Calculated properties

- Mo2S3Te [P3m1], Re substituting for Mo (next to 6 S), 1 in 8: r2SCAN+D3(BJ) a-axis lattice constant 3.269 Å, cell parameter along the c axis 12.70 Å, mean dopant–neighbour distance over the 6 closest atoms 2.394 Å, relative change in mean atomic volume 0.473 %
- TiO2(010) [Pnma], 3.8 Å thick: DFT (LDA) VBM depth below vacuum 8.1 eV; vs experiment: TiO2 (phase not stated): ionisation energy 7.3 eV
- fluorite-type CoSi2 [Fm-3m], neutral nitrogen in an interstitial position, in the silicon-rich limit, using a cell of 24 atoms: DFT-PBEsol (remark: doubtful) formation energy 1.4 eV
- W2Mo(001) [I4/mmm], 18.9 Å thick: EAM (force field) surface energy per unit area 3.2 J/m2
- KRbSn2O3 [R-3m]: MACE-MPA-0 (machine-learned potential) Hill shear modulus 16.06 GPa, polycrystalline Young's modulus (Hill) 38.38 GPa, elastic stiffness c11 66.51 GPa, elastic stiffness c12 17.67 GPa, elastic stiffness c13 3.89 GPa, elastic stiffness c33 27.52 GPa
- CuAl3(010) [R-3m], 4.2 Å thick: PET-OMat-S (machine-learned potential) surface energy per unit area 1.0 J/m2
- Mg3ZnS3O [Amm2], neutral Mg-on-Zn antisite, 32-atom cell, from the pure elements: DFT-PBEsol formation energy -1.0 eV
- In3GaN4 [P3m1], neutral hydrogen in an interstitial position, 32-site supercell: DFT-PBEsol greatest distance moved by any host atom 0.555 Å